We ran hybrid DFT (HSE06) on SbSO in I4/mmm and found that its V/N is 17.2 Å^3/atom.
We ran MEAM (force field) on TiCo in No. 221 and found that its V/N is 12.5 Å^3/atom.
When Nb$_3$TiO$_8$ in No. 47 is calculated with MACE-MPA-0 (machine-learned potential), the V/N is 11.9 Å^3/atom.
We ran MACE-MPA-0 (machine-learned potential) on MgCdSe$_2$ in No. 115 and found that its V/N is 28.7 Å^3/atom.